amorphous In-Ga-Zn oxide (In:Ga:Zn = 2:1:1), In atom (bonded to 6 O; 3.79 Å from the defect) at an O vacancy (charge 0; the missing O was bonded to 1 In and 2 Ga; nearest metals Ga at 1.6 Å, Ga at 1.6 Å, In at 2.1 Å, Zn at 3.2 Å and In at 3.2 Å); r²SCAN (remark: not checked against measurements; a learned potential made the glass; with the core hole its sign may differ); initial-state ΔBE(In 1s) vs. the In mean in the defect-free film -0.18 eV; initial-state In 1s core-level shift (CLS) from the same atom's binding energy in the pristine structure -0.07 eV
amorphous In-Zn oxide (In:Zn = 2:1), In atom (bonded to 6 O; 3.81 Å from the defect) at an O vacancy (charge 0; the missing O was bonded to 3 In; nearest metals In at 1.7 Å, In at 1.8 Å, In at 2.8 Å, In at 3.3 Å and In at 3.7 Å); r²SCAN (remark: not checked against measurements; a learned potential made the glass; with the core hole its sign may differ); initial-state ΔBE(In 1s) vs. the In mean in the defect-free film -0.02 eV; initial-state In 1s core-level shift (CLS) from the same atom's binding energy in the pristine structure 0.29 eV
am-In<sub>2</sub>O<sub>3</sub>, In atom (bonded to 5 O; 3.83 Å from the defect) at interstitial H (charge -1; as H on metal; nearest metals In at 1.8 Å, In at 2.0 Å, In at 2.5 Å, In at 3.3 Å and In at 3.7 Å); r²SCAN (remark: not checked against measurements; a learned potential made the glass; usually not the lowest form at this charge; without the cell's charged background, about 0.2 eV higher per unit of positive charge; with the core hole its sign may differ); initial-state ΔBE(In 1s) vs. the In mean in the defect-free film 0.23 eV; initial-state In 1s core-level shift (CLS) from the same atom's binding energy in the pristine structure -0.06 eV
amorphous ternary oxide containing indium and gallium in a mole ratio of 2 to 1, In atom (bonded to 5 O; to 6 O without the defect; 2.43 Å from the defect) at an O vacancy (charge +2; the missing O was bonded to 1 In and 2 Ga; nearest metals Ga at 2.3 Å, Ga at 2.4 Å, In at 2.4 Å, Ga at 3.1 Å and Ga at 3.1 Å); r²SCAN (remark: not checked against measurements; a learned potential made the glass; the structure isn't a minimum in HSE06; includes a lasting rearrangement of the glass; without the cell's charged background, about 0.2 eV higher per unit of positive charge; with the core hole its sign may differ); initial-state ΔBE(In 1s) vs. the In mean in the defect-free film 0.38 eV; initial-state In 1s core-level shift (CLS) from the same atom's binding energy in the pristine structure -0.03 eV
amorphous In-Ga-Zn oxide (In:Ga:Zn = 5:1:3), In atom (neighbours O at 2.05, 2.12 and 2.16 Å; H at 1.71 and 2.39 Å; nearest metal Zn at 2.99 Å; 1.71 Å from the defect) at an O vacancy holding two H (charge 0; as two H on metals; the missing O was bonded to 3 In and 1 Ga; nearest metals Ga at 1.9 Å, In at 2.3 Å, In at 2.3 Å, In at 2.4 Å and In at 3.5 Å); r²SCAN (remark: not checked against measurements; a learned potential made the glass; with the core hole its sign may differ); initial-state ΔBE(In 1s) vs. the In mean in the defect-free film 0.52 eV; initial-state In 1s core-level shift (CLS) from the same atom's binding energy in the pristine structure 0.59 eV
amorphous In-Ga-Zn oxide (In:Ga:Zn = 1:1:2), In atom (bonded to 5 O; 3.82 Å from the defect) at interstitial H (charge +1; as a hydroxyl; nearest metals Ga at 2.3 Å, Zn at 2.4 Å, Ga at 2.7 Å, Zn at 2.9 Å and Ga at 3.6 Å); r²SCAN (remark: not checked against measurements; a learned potential made the glass; without the cell's charged background, about 0.2 eV higher per unit of positive charge; with the core hole its sign may differ); initial-state ΔBE(In 1s) vs. the In mean in the defect-free film 0.14 eV; initial-state In 1s core-level shift (CLS) from the same atom's binding energy in the pristine structure 0.10 eV
a-In–Ga–Zn–O with cation ratio In:Ga:Zn = 10:1:1, In atom (bonded to 6 O; 3.68 Å from the defect) at interstitial H (charge -1; as a hydroxyl; nearest metals In at 2.6 Å, In at 2.6 Å, In at 2.8 Å, In at 2.9 Å and In at 3.0 Å); r²SCAN (remark: not checked against measurements; a learned potential made the glass; it may ionize in a larger cell; metals trap two of the electrons, and in HSE06 such forms are almost never as stable as charge +1; includes a lasting rearrangement of the glass; without the cell's charged background, about 0.2 eV higher per unit of positive charge; with the core hole its sign may differ); initial-state ΔBE(In 1s) vs. the In mean in the defect-free film 0.10 eV; initial-state In 1s core-level shift (CLS) from the same atom's binding energy in the pristine structure -0.18 eV
a-In–Ga–Zn–O with cation ratio In:Ga:Zn = 5:1:6, In atom (bonded to 5 O; 2.61 Å from the defect) at interstitial H (charge -1; as a hydroxyl; nearest metals Zn at 2.3 Å, In at 2.6 Å, In at 2.8 Å, Zn at 2.9 Å and In at 2.9 Å); r²SCAN (remark: not checked against measurements; a learned potential made the glass; it may ionize in a larger cell; metals trap two of the electrons, and in HSE06 such forms are almost never as stable as charge +1; without the cell's charged background, about 0.2 eV higher per unit of positive charge; with the core hole its sign may differ); initial-state ΔBE(In 1s) vs. the In mean in the defect-free film 0.51 eV; initial-state In 1s core-level shift (CLS) from the same atom's binding energy in the pristine structure 0.22 eV
amorphous ternary oxide containing indium and gallium in a mole ratio of 1 to 1, In atom (bonded to 6 O; to 5 O without the defect; 2.72 Å from the defect) at interstitial H (charge +1; as a hydroxyl; nearest metals In at 2.7 Å, In at 2.7 Å, In at 2.7 Å, Ga at 3.0 Å and In at 3.3 Å); r²SCAN (remark: not checked against measurements; a learned potential made the glass; without the cell's charged background, about 0.2 eV higher per unit of positive charge; with the core hole its sign may differ); initial-state ΔBE(In 1s) vs. the In mean in the defect-free film -0.10 eV; initial-state In 1s core-level shift (CLS) from the same atom's binding energy in the pristine structure -0.34 eV
InGaZnO<sub>4</sub> (amorphous, low density, 5.53 g/cm³), In atom (bonded to 4 O and 1 H; to 6 O without the defect; 1.82 Å from the defect) at an O vacancy holding one H (charge +1; as H on metal; the missing O was bonded to 3 In and 1 Zn; nearest metals In at 1.8 Å, In at 2.5 Å, In at 2.8 Å, In at 2.9 Å and Zn at 3.0 Å); r²SCAN (remark: not checked against measurements; a learned potential made the glass; without the cell's charged background, about 0.2 eV higher per unit of positive charge; with the core hole its sign may differ); initial-state ΔBE(In 1s) vs. the In mean in the defect-free film 0.24 eV; initial-state In 1s core-level shift (CLS) from the same atom's binding energy in the pristine structure 0.11 eV
a-In–Ga–Zn–O with cation ratio In:Ga:Zn = 1:1:4, In atom (with a share of the trapped electrons; neighbours O at 2.14, 2.15, 2.30 and 2.46 Å; nearest metal In at 2.79 Å; 4.9 Å from the defect) at interstitial H (charge -1; as a hydroxyl; nearest metals In at 2.5 Å, Zn at 2.7 Å, Zn at 2.7 Å, Zn at 2.7 Å and Zn at 2.7 Å); r²SCAN (remark: not checked against measurements; a learned potential made the glass; metals trap two of the electrons, and in HSE06 such forms are almost never as stable as charge +1; includes a lasting rearrangement of the glass; without the cell's charged background, about 0.2 eV higher per unit of positive charge; with the core hole its sign may differ); initial-state ΔBE(In 1s) vs. the In mean in the defect-free film 0.33 eV; initial-state In 1s core-level shift (CLS) from the same atom's binding energy in the pristine structure -0.06 eV
a-In–Ga–Zn–O with cation ratio In:Ga:Zn = 1:2:1, In atom (bonded to 6 O; 2.66 Å from the defect) at an O vacancy holding two H (charge +2; as one H on metal and a hydroxyl; the missing O was bonded to 2 In, 1 Ga and 1 Zn; nearest metals Zn at 2.0 Å, Ga at 2.1 Å, In at 2.5 Å, In at 2.9 Å and Ga at 3.2 Å); r²SCAN (remark: not checked against measurements; a learned potential made the glass; without the cell's charged background, about 0.2 eV higher per unit of positive charge; with the core hole its sign may differ); initial-state ΔBE(In 1s) vs. the In mean in the defect-free film -0.23 eV; initial-state In 1s core-level shift (CLS) from the same atom's binding energy in the pristine structure 0.72 eV
a-In–Ga–Zn–O with cation ratio In:Ga:Zn = 4:2:3, In atom (neighbours O at 2.06, 2.06, 2.12, 2.19 and 2.22 Å; nearest metal Zn at 3.00 Å; 2.7 Å from the defect) at interstitial H (charge +1; as a hydroxyl; nearest metals In at 2.6 Å, In at 2.7 Å, Zn at 2.9 Å, In at 3.2 Å and In at 3.3 Å); r²SCAN (remark: not checked against measurements; a learned potential made the glass; without the cell's charged background, about 0.2 eV higher per unit of positive charge; with the core hole its sign may differ); initial-state ΔBE(In 1s) vs. the In mean in the defect-free film 0.36 eV; initial-state In 1s core-level shift (CLS) from the same atom's binding energy in the pristine structure 0.55 eV
amorphous In-Ga oxide (In:Ga = 1:5), In atom (bonded to 5 O; 3.50 Å from the defect) at an O vacancy (charge 0; the missing O was bonded to 4 Ga; nearest metals Ga at 1.3 Å, Ga at 1.6 Å, Ga at 2.3 Å, Ga at 2.3 Å and Ga at 3.4 Å); r²SCAN (remark: not checked against measurements; a learned potential made the glass; with the core hole its sign may differ); initial-state ΔBE(In 1s) vs. the In mean in the defect-free film -0.27 eV; initial-state In 1s core-level shift (CLS) from the same atom's binding energy in the pristine structure 0.00 eV
amorphous In-Ga-Zn oxide (In:Ga:Zn = 4:1:1), In atom (with a share of the trapped electrons; neighbours O at 2.17, 2.24, 2.39 and 2.42 Å; nearest metal In at 3.04 Å; 3.83 Å from the defect) at interstitial H (charge -1; as a hydroxyl; nearest metals Ga at 2.4 Å, In at 2.6 Å, In at 2.7 Å, In at 2.8 Å and In at 3.2 Å); r²SCAN (remark: not checked against measurements; a learned potential made the glass; metals trap two of the electrons, and in HSE06 such forms are almost never as stable as charge +1; includes a lasting rearrangement of the glass; without the cell's charged background, about 0.2 eV higher per unit of positive charge; with the core hole its sign may differ); initial-state ΔBE(In 1s) vs. the In mean in the defect-free film 0.45 eV; initial-state In 1s core-level shift (CLS) from the same atom's binding energy in the pristine structure 0.41 eV
amorphous In-Ga-Zn oxide (In:Ga:Zn = 3:1:2), In atom (bonded to 6 O; 2.72 Å from the defect) at interstitial H (charge +1; as a hydroxyl; nearest metals Zn at 2.5 Å, In at 2.7 Å, Ga at 2.8 Å, Ga at 3.0 Å and In at 3.1 Å); r²SCAN (remark: not checked against measurements; a learned potential made the glass; the structure isn't a minimum in HSE06; without the cell's charged background, about 0.2 eV higher per unit of positive charge; with the core hole its sign may differ); initial-state ΔBE(In 1s) vs. the In mean in the defect-free film -0.07 eV; initial-state In 1s core-level shift (CLS) from the same atom's binding energy in the pristine structure 0.23 eV
amorphous ternary oxide containing indium and gallium in a mole ratio of 3 to 1, In atom (neighbours O at 2.07, 2.10, 2.11, 2.19 and 2.23 Å; nearest metal In at 3.22 Å; 2.44 Å from the defect) at interstitial H (charge +1; as a hydroxyl; nearest metals In at 2.4 Å, Ga at 2.6 Å, In at 2.7 Å, In at 2.9 Å and Ga at 3.2 Å); r²SCAN (remark: not checked against measurements; a learned potential made the glass; without the cell's charged background, about 0.2 eV higher per unit of positive charge; with the core hole its sign may differ); initial-state ΔBE(In 1s) vs. the In mean in the defect-free film 0.68 eV; initial-state In 1s core-level shift (CLS) from the same atom's binding energy in the pristine structure 0.32 eV
amorphous In-Ga-Zn oxide (In:Ga:Zn = 3:1:1), In atom (bonded to 6 O; 3.61 Å from the defect) at an O vacancy (charge 0; the missing O was bonded to 4 In; nearest metals In at 1.9 Å, In at 2.0 Å, In at 2.6 Å, In at 2.6 Å and In at 3.6 Å); r²SCAN (remark: not checked against measurements; a learned potential made the glass; with the core hole its sign may differ); initial-state ΔBE(In 1s) vs. the In mean in the defect-free film 0.14 eV; initial-state In 1s core-level shift (CLS) from the same atom's binding energy in the pristine structure 0.23 eV
amorphous ternary oxide containing indium and zinc in a mole ratio of 1 to 5, In atom (bonded to 5 O; 3.55 Å from the defect) at an O vacancy holding two H (charge 0; as two H on metals; the missing O was bonded to 3 In; nearest metals In at 2.0 Å, In at 2.3 Å, In at 2.8 Å, Zn at 3.5 Å and Zn at 3.6 Å); r²SCAN (remark: not checked against measurements; a learned potential made the glass; with the core hole its sign may differ); initial-state ΔBE(In 1s) vs. the In mean in the defect-free film -0.10 eV; initial-state In 1s core-level shift (CLS) from the same atom's binding energy in the pristine structure 0.01 eV
amorphous ternary oxide containing indium and zinc in a mole ratio of 1 to 3, In atom (bonded to 6 O; to 5 O without the defect; 2.72 Å from the defect) at interstitial H (charge +1; as a hydroxyl; nearest metals Zn at 2.1 Å, Zn at 2.4 Å, In at 2.6 Å, In at 2.7 Å and Zn at 2.7 Å); r²SCAN (remark: not checked against measurements; a learned potential made the glass; includes a lasting rearrangement of the glass; without the cell's charged background, about 0.2 eV higher per unit of positive charge; with the core hole its sign may differ); initial-state ΔBE(In 1s) vs. the In mean in the defect-free film 0.09 eV; initial-state In 1s core-level shift (CLS) from the same atom's binding energy in the pristine structure -0.17 eV
amorphous ternary oxide containing indium and zinc in a mole ratio of 1 to 2, In atom (bonded to 6 O; 2.37 Å from the defect) at an O vacancy (charge +2; the missing O was bonded to 4 In; nearest metals In at 2.4 Å, In at 2.4 Å, In at 2.5 Å, In at 2.7 Å and Zn at 3.0 Å); r²SCAN (remark: not checked against measurements; a learned potential made the glass; the structure isn't a minimum in HSE06; without the cell's charged background, about 0.2 eV higher per unit of positive charge; with the core hole its sign may differ); initial-state ΔBE(In 1s) vs. the In mean in the defect-free film 0.09 eV; initial-state In 1s core-level shift (CLS) from the same atom's binding energy in the pristine structure -0.17 eV
a-In–Ga–Zn–O with cation ratio In:Ga:Zn = 1:3:2, In atom (with a share of the trapped electrons; neighbours O at 2.13, 2.17 and 2.17 Å; nearest metal Ga at 2.63 Å; 3.52 Å from the defect) at interstitial H (charge -1; as a hydroxyl; nearest metals Zn at 2.6 Å, Ga at 2.6 Å, Ga at 2.7 Å, In at 3.3 Å and In at 3.3 Å); r²SCAN (remark: not checked against measurements; a learned potential made the glass; metals trap two of the electrons, and in HSE06 such forms are almost never as stable as charge +1; without the cell's charged background, about 0.2 eV higher per unit of positive charge; with the core hole its sign may differ); initial-state ΔBE(In 1s) vs. the In mean in the defect-free film 0.11 eV; initial-state In 1s core-level shift (CLS) from the same atom's binding energy in the pristine structure -0.21 eV
amorphous In-Zn oxide (In:Zn = 5:1), In atom (bonded to 5 O; 2.72 Å from the defect) at interstitial H (charge +1; as a hydroxyl; nearest metals In at 2.5 Å, In at 2.6 Å, In at 2.7 Å, In at 2.9 Å and In at 3.0 Å); r²SCAN (remark: not checked against measurements; a learned potential made the glass; without the cell's charged background, about 0.2 eV higher per unit of positive charge; with the core hole its sign may differ); initial-state ΔBE(In 1s) vs. the In mean in the defect-free film 0.40 eV; initial-state In 1s core-level shift (CLS) from the same atom's binding energy in the pristine structure -0.01 eV
amorphous In-Ga-Zn oxide (In:Ga:Zn = 1:4:1), In atom (bonded to 5 O; 3.88 Å from the defect) at an O vacancy holding one H (charge +1; as H on metal; the missing O was bonded to 3 Ga; nearest metals Ga at 1.8 Å, Ga at 2.0 Å, Ga at 2.2 Å, Ga at 3.1 Å and Zn at 3.1 Å); r²SCAN (remark: not checked against measurements; a learned potential made the glass; without the cell's charged background, about 0.2 eV higher per unit of positive charge; with the core hole its sign may differ); initial-state ΔBE(In 1s) vs. the In mean in the defect-free film 0.38 eV; initial-state In 1s core-level shift (CLS) from the same atom's binding energy in the pristine structure 0.16 eV